Q: What does scalar-relativistic CCSD(T) give for an isolated neutral Ca–As atom pair (lowest electronic state found, relative to the separate atoms) (remark: not checked against measurements; less sure, as one determinant describes the pair poorly)?
A: The interatomic potential at 2.4 Å is -0.332 eV.

Task: estimate the transition-state theory with Eckart tunneling on ωB97M-V//ωB97X-D3(BJ) result for the gas-phase protolysis NbBr5 + HCOOH → Nb(HCOO)Br4 + HBr (remark: this method missed its lab check on rates).
Answer: log₁₀ of the rate coefficient in cm³ molecule⁻¹ s⁻¹ at 100 °C in the high-pressure limit -14.1, log₁₀ of the rate coefficient in cm³ molecule⁻¹ s⁻¹ at 200 °C in the high-pressure limit -14.1, log₁₀ of the rate coefficient in cm³ molecule⁻¹ s⁻¹ at 300 °C in the high-pressure limit -14.1 and log₁₀ of the rate coefficient in cm³ molecule⁻¹ s⁻¹ at 400 °C in the high-pressure limit -14.0

Task: estimate the transition-state theory on rev-vdW-DF2//r2SCAN+rVV10 result for the reaction Hf(NO3)4 → Hf(NO3)4* (between the inhibitors) at a full inhibitor layer of (dimethylamino)trimethylsilane (bound by SiMe3(NMe2) → SiC5H14N* + ½ H2; 1.9 per nm²) on bare ruthenium(0001) (1.57 nm² cell, gas at 10 Pa) (remark: not checked against measurements; from a constrained structure, not a true saddle; other bonds change too; the adsorbed precursor is ionized, so this holds only at about one per cell; the inhibitors move aside, over an unknown barrier; the top may be a constrained point on the way into the layer; with estimated vibrations).
Answer: log₁₀ of the net reaction rate per surface site (s⁻¹) at 150 °C, side reactions ignored 4.1, log₁₀ of the net reaction rate per surface site (s⁻¹) at 250 °C, side reactions ignored 4.0 and log₁₀ of the net reaction rate per surface site (s⁻¹) at 350 °C, side reactions ignored 4.0

Q: What does ωB97M-V//ωB97X-D3(BJ) give for the gas-phase silylation Cu(P(CH3)3)(acac) + SiH4 → Cu(P(CH3)3)(SiH3) + Hacac (Hacac: acetylacetone (enol), acac: acetylacetonate) (remark: not checked against measurements)?
A: The reaction enthalpy ΔHr (298 K) is 84.5 kJ mol⁻¹, the Gibbs free energy of the products relative to the reactants at 100 °C and 1 bar is 73.4 kJ mol⁻¹, the Gibbs free energy of the products relative to the reactants at 200 °C and 1 bar is 70.3 kJ mol⁻¹, the Gibbs free energy of the products relative to the reactants at 300 °C and 1 bar is 67.1 kJ mol⁻¹ and the Gibbs free energy of the products relative to the reactants at 400 °C and 1 bar is 63.9 kJ mol⁻¹.

Task: estimate the r²SCAN result for an O atom (bonded to 2 In and 1 Ga at 1.95 to 2.10 Å) in a-InGaZnO (In:Ga:Zn = 3:1:2) (defect-free, quenched sample 1) (remark: such values missed their lab check; a learned potential made the glass).
Answer: ¹⁷O quadrupolar coupling constant C_Q 4.84 MHz and electric field gradient asymmetry parameter 0.36

Task: estimate the LAK + defect scattering theory result for the V(Al) defect in Au-Al compound AuAl (P2_1/m, monoclinic) (the 2e Al site whose nearest neighbor is Au at 2.61 Å, cell with β = 92°) (remark: not checked against measurements).
Answer: direction-averaged residual resistivity per atomic percent in the dilute limit 13.9 μΩ cm per at.%

Task: estimate the r2SCAN+rVV10 result for H2 adsorbed on TiN(111), with a full layer of O in the places of the next N, and H on one O in three (0.93 nm² cell).
Answer: shortest H(molecule)–H(surface) distance 2.23 Å and Q_Bader(adsorbate) 0.00 e

Q: What does PBEsol give for vacancy-compensated Gd-doped Pca2₁ ZrO2, Gd on 6.25% of cation sites and vacancies on 1.56% of O sites ((001) film at -1% biaxial strain, one quasi-random Zr30Gd2O63 cell) (remark: not checked against measurements)?
A: The cell length a is 5.210 Å, the lattice constant b is 5.026 Å and the c-axis length is 5.147 Å.

Task: estimate the HSE06 (relaxed in HSE06) result for the self-trapped-hole peroxide state (q = +2) in a-In-Ga-Zn-O with In:Ga:Zn = 1:3:2 (on atoms within a few Å of an O site at the top of the valence band, originally bonded to Zn at 1.90 Å, Zn at 1.91 Å, In at 2.06 Å, Fermi level at the conduction band minimum, against the perfect film) (remark: a learned potential made the glass; not checked against measurements, and a related check on crystals missed; one site in one model).
Answer: energy of formation for charge state +2 4.53 eV

Task: estimate the ωB97M-V//ωB97X-D3(BJ) result for the electron-induced loss of a singly charged chlorine cation from gas-phase RuOCl4 leaving neutral RuOCl3 and 2 free electrons (remark: not checked against measurements).
Answer: thermochemical reaction threshold ΔE(0 K) 14.38 eV

Q: What does r2SCAN+rVV10 give for a single Ir adatom on Cu(100) under 1.5% of biaxial tension (remark: not checked against measurements)?
A: The adatom migration barrier for hopping in the most favorable direction is 1.166 eV and the activation barrier for atomic exchange between the adatom and the surface layer is 0.525 eV.

Q: What does transition-state theory on r2SCAN+rVV10 give for SiH3Cl adsorbed on OH-terminated amorphous SiO2 (4.1 OH nm⁻²) (1.45 nm² cell) (remark: not checked against measurements; one patch of a glass that a learned potential made; the slab has a lower form)?
A: The activation energy for molecular desorption from the Arrhenius equation at 250 °C is 0.43 eV, the log10(A_des / s⁻¹) for molecular desorption at 250 °C is 15.2, the 150 °C rate constant for desorption as the intact molecule, as log10(k/s⁻¹) is 10.0, the 250 °C rate constant for desorption as the intact molecule, as log10(k/s⁻¹) is 11.0, the 350 °C rate constant for desorption as the intact molecule, as log10(k/s⁻¹) is 11.7 and the 450 °C rate constant for desorption as the intact molecule, as log10(k/s⁻¹) is 12.1.

Task: estimate the r²SCAN result for polar orthorhombic (Pca21) ZrO2 with uncompensated vacancies on 1.56% of the O sites (stress-free, Zr32O63 cell, uniform polarization reversal through the tetragonal structure) (remark: not checked against measurements).
Answer: polarization switching barrier 39.8 meV per formula unit, relative energy of the reversed state (initial state = 0, dopants not redistributed) 0.0 meV per formula unit and half of the polarisation reversal 2P_s along the c-axis 52.4 μC/cm2

Task: estimate the r²SCAN result for a Ga atom (bonded to 4 O at 1.84 to 1.85 Å) in amorphous InGaZnO4 (defect-free, quenched sample 2) (remark: such values missed their lab check; a learned potential made the glass).
Answer: NQCC C_Q for Ga-71 11.2 MHz and electric field gradient asymmetry parameter 0.70

Q: What does a collision-limit estimate on r2SCAN-D4//PBE0-D3(BJ) give for the gas-phase reaction Zr(NMe2)3(OSiH3) → Zr(NMe2)3 + OSiH3 (remark: not checked against measurements)?
A: The upper-bound log10 k(p→∞) at 200 °C, with k in s⁻¹ is -41.3, the upper-bound log10 k(p→∞) at 300 °C, with k in s⁻¹ is -30.8 and the upper-bound log10 k(p→∞) at 400 °C, with k in s⁻¹ is -23.4.

Q: What does scalar-relativistic CCSD(T) give for an isolated pair of neutral Zr and Sn atoms (lowest electronic state found, head-on collision, by centre-of-mass energy) (remark: not checked against measurements; less sure, as one determinant describes the pair poorly)?
A: The closest-approach distance at 3 eV is 1.985 Å, the closest-approach distance at 10 eV is 1.780 Å and the closest-approach distance at 3000 eV is 0.494 Å.

Q: What does r2SCAN+rVV10 give for Mg_W defect in a free-standing 2H-WSe2 monolayer (remark: a lower bound, as the guest's own compounds aren't counted; not checked against measurements)?
A: The formation enthalpy of the neutral defect, ΔHf(q = 0), W-rich, Mg chemical potential set by hcp Mg is 2.35 eV and the formation enthalpy of the neutral defect, ΔHf(q = 0), Se-rich, Mg chemical potential set by hcp Mg is 0.73 eV.

Task: estimate the optB88-vdW//rev-vdW-DF2 result for TiI4(ads) on TiSi(210) (Si-term., b < c < a) (remark: the same calculation in rev-vdW-DF2 missed its lab check).
Answer: adsorption energy ΔE_ads (exothermic negative) -3.03 eV and formation energy relative to Ti(s), HI(g) and H2(g) -7.77 eV

Q: What does PBEsol on r2SCAN+rVV10 geometries give for a free-standing (100) film of 6 cation layers cut from polar orthorhombic (Pca21) ZrO2 (polar axis c, 1×2 cell, bare, doped with 1 Ti for Zr per 51 Å² cell, dopants in the outermost cation layer) (remark: not checked against measurements)?
A: The ΔE_sol (host + rutile TiO2 → doped host + monoclinic ZrO2) is -0.747 eV per Ti and the doping-induced change in the vacuum level difference (dopant-side surface minus opposite surface) is 0.77 eV.

Q: What does CCSD(T)//ωB97X-D3(BJ) give for the gas-phase dissociation ZnHI → ZnH + I (remark: not checked against measurements)?
A: The D_0 is 3.45 eV.

Task: estimate the rev-vdW-DF2 result for the overall reaction MoO2Cl2(g) + 3 H2(g) → Mo(s) + 2 HCl(g) + 2 H2O(g) (remark: this method missed its lab check, putting depositions too far uphill).
Answer: electronic energy of reaction 0.51 eV, reaction free energy at 200 °C with each gas at 1 bar 0.72 eV, reaction free energy at 300 °C with each gas at 1 bar 0.69 eV and reaction free energy at 400 °C with each gas at 1 bar 0.66 eV

Q: What does RPBE on rescaled r2SCAN geometries give for the O(i) defect in PtAl2 (platinum dialuminide) (Fm-3m, cubic) (most stable site, O next to 2 Al and 1 Pt, O taken from O2 gas) (remark: not checked against measurements; a lower, broken-up form of the interstitial isn't counted)?
A: The E_sol (no ZPE) is -1.26 eV and the ZPE-corrected solution energy (ZPE from r2SCAN) is -1.23 eV.

Task: estimate the PBEsol + Boltzmann transport with electron-phonon scattering result for strontium aluminum silicide (SrAlSi) (P-6m2, hexagonal) (remark: the same calculation in r2SCAN missed its lab check).
Answer: phonon-limited electrical resistivity along a at 295 K 36.7 uOhm cm, electrical resistivity due to phonon scattering at 295 K, current along c 101 uOhm cm, phonon-limited ρ (295 K, from direction-averaged σ) 46.6 uOhm cm and λ_mfp at 295 K, from ρλ/ρe-ph 3.78 nm

Q: What does r2SCAN+rVV10 give for the reaction SiHCl(g) → SiHCl* (addition to dangling bonds; the Si atom bridges the two sites) at the two atoms of one dimer (bare Ge and bare Ge) on clean Si(001)-2×1 (2.36 nm² cell)?
A: The difference in zero-point energy between the product and the separated reactants (product minus reactants) is 0.10 eV.

Q: What does scalar-relativistic LDA give for an isolated pair of neutral Mo and Xe atoms (lowest electronic state found, relative to the separate atoms) (remark: not checked against measurements)?
A: The interatomic potential at 0.35 Å is 8632.4 eV, the interatomic potential at 0.4 Å is 5941.9 eV, the interatomic potential at 0.45 Å is 4280.0 eV, the interatomic potential at 0.5 Å is 3185.4 eV, the interatomic potential at 0.6 Å is 1827.0 eV and the interatomic potential at 0.7 Å is 1059.1 eV.

Task: estimate the optB88-vdW//rev-vdW-DF2 result for the (11-20) surface of VSi2 (P6222) (outer planes as cut: VSi2/V2Si2/Si2/VSi2 at depths of 0.0/1.1/1.2/2.3 Å) (remark: not checked against measurements).
Answer: surface energy per unit area 2.2 J m-2

Task: estimate the ωB97M-V//ωB97X-D3(BJ) result for dissociative electron attachment to gas-phase GaH(AsH3) producing GaH⁻ and AsH3 (remark: not checked against measurements).
Answer: thermochemical reaction threshold ΔE(0 K) 0.10 eV

Q: What does transition-state theory on optB88-vdW//r2SCAN+rVV10 (no better than guessing on published processes) give for the initial uptake of tricarbonyl(trimethylenemethane)ruthenium after the inhibitor 3-hexyne (100 Pa; a full layer wherever it stays) on bare Ru(0001) against SiOCH (modelled by methylated amorphous SiO2 with 2.8 Si-CH3 and 1.4 OH per nm²) (precursor at 10 Pa) (remark: r2SCAN+rVV10 missed its lab check on sticking probabilities; first steps on ideal surfaces, not a film's selectivity; one patch of a glass that a learned potential made; the slab may have a lower form; this approach missed its lab check on selectivity; uptake on Ru(0001) is rough; uptake on SiOCH may be too low)?
A: The lg of the substrate-to-substrate uptake rate ratio, Ru(0001) divided by SiOCH, T = 150 °C is -13.7.

Task: estimate the B3LYP-D4/C-PCM result for the fourth intermediate in the aqueous cleavage of the Si-N bond of Si(OSiH3)(NH2)2-NHSiH3 (a cluster model of silicon oxynitride) by HF with H3O⁺ (3 further explicit waters, etchant at 1 mol/L, its parts already together, associative path; at this point: adduct).
Answer: length of the Si–N bond to the leaving group 1.812 Å, d(Si–F) of the new bond 1.710 Å and new bond–leaving group bond angle 92 degrees

Q: What does r2SCAN+rVV10 give for H2 adsorbed on a full inhibitor layer of trimethoxy(propyl)silane (bound by Si(nPr)(OMe)3 + H* → SiC5H13O2* + CH4O; 1.6 per nm²) on OH-terminated amorphous Ta2O5 (4.7 OH nm⁻²) (1.27 nm² cell) (remark: one patch of a glass that a learned potential made; the slab has a lower form)?
A: The shortest H–Ta distance between the molecule and the surface (H in the molecule, Ta in the surface) is 3.21 Å and the Q_Bader(adsorbate) is 0.00 e.

Q: What does r²SCAN give for Ru on Nb's site in amorphous NbN (mean over sites) (remark: not checked against measurements; a learned potential made the glass; the electronic state varies in some hops; sites were chosen for an easy hop of the host's atom)?
A: The migration barrier into a neighboring Nb vacancy is 1.24 eV and the ΔEa vs Nb self-diffusion, vacancy hop (barrier difference − binding) is -0.04 eV.

Task: estimate the r2SCAN molecular dynamics result for one impact of a neutral 5 eV F atom on clean monoclinic HfO2(-111) surface (incident along the normal, aimed at a point 0.1 Å from the highest Hf atom, on a line that passes 1.69 Å from O at the top and 0.10 Å from Hf 0.9 Å below the top, slab at 0 K) (remark: not checked against measurements; one trajectory, not a mean).
Answer: angle of emergence of the backscattered F from the normal 4 degrees and angle between the incident and final velocities of the scattered F 176 degrees